Computed values

amorphous InGaZnO4 with a low mass density of 4.75 g cm⁻³, Zn atom (bonded to 4 O at 1.88 to 2.13 Å), defect-free, quenched sample 3 by r2SCAN meta-GGA (remark: such values missed their lab check; a learned potential made the glass) → ⁶⁷Zn NQCC (C_Q) -32.3 MHz, electric field gradient asymmetry parameter 0.55